Simulation summary

| formula | space group | case | functional | remark | ¹⁷⁷Hf Fermi contact hyperfine interaction [MHz] | ¹⁷⁷Hf anisotropic hyperfine parameter b (A∥ = a + 2b) [MHz] |
|---|---|---|---|---|---|---|
| baddeleyite-type HfO2 | - | (Sr_Hf + V_O) complex, charge -1, spin 1/2, on the O site with 3 Hf at a mean 2.08 Å, about C1 symmetry, nucleus: Hf with 6 O at 2.05 to 2.18 Å, with the most spin | r²SCAN on HSE06 geometries | hardly checked against measurements for such a metal; the orbital term is left out, and may be large; the isotropic part lacks core polarization | 228 | 13.6 |
| HfZrO4 | Pc | F on O's site next to Ti on Hf's site, polar orthorhombic phase, Hf and Zr in alternate (001) planes, charge 0, spin 1/2, on the O site with 2 Hf and 1 Zr at a mean 2.11 Å, about C1 symmetry, nucleus: Hf with 7 O at 2.02 to 2.29 Å, 3.72 Å from the atom with the most spin | PBEsol on HSE06 geometries | hardly checked against measurements for such a metal; the isotropic part lacks core polarization | -1.20 | -0.17 |